Calculated properties

Calculations on the rhombohedral Zr₂MgN(0001) surface (space group R3̄m) (terminated by Zr over N) with r2SCAN yield an electron work function of 4.47 eV.
Calculations on the (110) surface of CaNiSi2 (space group Cmcm) (ending in Ca over Si) with r2SCAN yield an electron work function of 3.03 eV.
Calculations on the monoclinic RuMn₃Sc₂(201̄) surface (space group C2/m) (terminated by Mn₂Ru over Sc) with r2SCAN yield an electron work function of 4.18 eV.
Calculations on the triclinic Cu₅Ba₁₀O₁₇(010) surface (space group P1̄) (terminated by BaO over O and Cu) with r2SCAN yield an electron work function of 3.23 eV.
Calculations on the tetragonal Ru₂SrBaGe₂(001) surface (space group P4mm) (terminated by Ba over Ge) with r2SCAN yield an electron work function of 2.08 eV.
With r2SCAN, we obtain for the (10-11) surface of Hf5Si3 (space group P63/mcm) (ending in half a plane of Hf over Si) an electron work function of 3.63 eV.
Calculations on the (001) surface of Ba2Pd4In3Sn (space group P-4m2) (ending in Ba over In) with r2SCAN yield an electron work function of 1.88 eV.
Calculations on the monoclinic Au₃SrBa₄(132) surface (space group Cc) (terminated by Au3SrBa4 over Au3SrBa4) with r2SCAN yield an electron work function of 2.50 eV.
With r2SCAN, we obtain for the (101) surface of La2Pd2AsPO2 (space group P4mm) (ending in La over PdO and P) an electron work function of 2.77 eV.
Calculations on the monoclinic Au₂Ag₄Ba₃(313̄) surface (space group C2/m) (terminated by Au2Ag4Ba3 over Au2Ag4Ba3) with r2SCAN yield an electron work function of 2.94 eV.
Calculations on the B2 GaNi(111) surface (space group Pm3̄m) (terminated by Ga over Ni) with r2SCAN yield an electron work function of 4.75 eV.
With r2SCAN, we obtain for the orthorhombic BiMg₅Y₆(001) surface (space group Immm) (terminated by Y₂Mg over Mg) an electron work function of 3.63 eV.
Calculations on the L12 CuNi₃(110) surface (terminated by a half-occupied layer of Ni over NiCu) with r2SCAN yield an electron work function of 4.54 eV.
Calculations on the (10-11) surface of Sc2MgO (space group R-3m) (ending in half a plane of Mg over Sc) with r2SCAN yield an electron work function of 3.37 eV.
Calculations on the (100) surface of La2Pd3ZnSn4 (space group P-4m2) (ending in LaPdZnSn2 over LaPd2Sn2) with r2SCAN yield an electron work function of 4.07 eV.
Calculations on the orthorhombic Al₂ZnPt₂NiZr₃(010) surface (space group Amm2) (terminated by Zr over Pt) with r2SCAN yield an electron work function of 3.92 eV.